antipolar orthorhombic (Pbca) HfO2 with Mg on 3.12% of the cation sites and compensating vacancies on 1.56% of the O sites (clamped to the polar phase's (111) plane at -2% biaxial strain, in its own lowest orientation, one quasi-random Hf31MgO63 cell) was studied in LDA (remark: not checked against measurements), where its min(a$_{pc}$, b$_{pc}$, c$_{pc}$) equals 4.921 angstrom, its median of the three pseudocubic lattice parameters equals 4.979 angstrom and its length of the longest pseudocubic cell edge equals 5.135 angstrom.
Interstitial Si in zinc-blende SiGe [F-43m] (an ordered alloy, charge +1, spin 1/2, about C1 symmetry, nucleus: Si with 4 Ge at 2.38 to 2.40 Å, 3.47 Å from the atom with the most spin) was studied in HSE06 (remark: this charge is never the stable one; sensitive to the k-mesh; the isotropic part lacks core polarization), where its ²⁹Si a$_{iso}$ equals -19.0 MHz and its silicon-29 dipolar hyperfine coupling constant (A∥ − A$_{iso}$)/2 equals -0.80 MHz.
The reaction O-H* + RuO4 → O-RuO3(OH)* on amorphous Al2O3 with 7.2 OH per nm² (1.11 nm² cell) was studied in r2SCAN+rVV10 (remark: not checked against measurements; one patch of a glass that a learned potential made; other bonds change too; the slab has a lower form), where its ΔE$_{rxn}$ (separated reactants → adsorbed products) equals -0.07 eV.
Aniline adsorbed on alpha-cristobalite SiO$_2$(101) with a surface Cl concentration of 4.9 atoms nm⁻² (supercell area 1.63 nm², p$_{gas}$ = 10 Pa) was studied in transition-state theory on HSE06-D3(BJ)//r2SCAN+rVV10 (remark: not checked against measurements), where its base-10 logarithm of the equilibrium fractional coverage of the intact adsorbate at 250 °C, without reactions equals -8.4.
one tungsten atom incorporated on the silicon sublattice of ScSi at 5.4 Å below the scandium-terminated (010) face (axes c < a < b) was studied in RPBE on rescaled rev-vdW-DF2 geometries (remark: the same calculation in rev-vdW-DF2 missed its lab check on pure metals; run without spin, though it may be magnetic), where its W_Si defect formation energy with chemical potentials from solid W and solid Si equals 3.62 eV.
Within optB88-vdW//rev-vdW-DF2, RhCl(CO)$_2$* + O* → RhCl(CO)* + CO$_2$* on Rh(111) (remark: this method puts whole depositions too far uphill) is found to have a reaction energy with each species adsorbed separately of 0.48 eV.
Within LAK on r2SCAN geometries, an O atom (neighbours Ga at 1.88 Å (which has 4 O), Ga at 1.91 Å (5 O), Ga at 2.01 Å (5 O); 2.56 Å from the defect) at an O vacancy (charge +1; the missing O was bonded to 3 Ga; nearest metals Ga at 1.7 Å, Ga at 2.0 Å, Ga at 2.8 Å, Ga at 3.1 Å and Ga at 3.4 Å) in amorphous Ga2O3 (remark: not checked against measurements; a learned potential made the glass; it may ionize in a larger cell; this form is never the stable one in HSE06) is found to have a ¹⁷O Fermi contact term of -197 MHz, a ¹⁷O hyperfine principal value (smallest in magnitude) of -187 MHz, a ¹⁷O hyperfine tensor eigenvalue of second-largest magnitude of -188 MHz and a ¹⁷O HFC tensor principal value of greatest magnitude of -218 MHz.
Within r2SCAN+rVV10, a P interstitial in 1T-HfS$_2$ is found to have a QTAIM charge of the P atom with the defect in the -1 charge state of -0.15 e.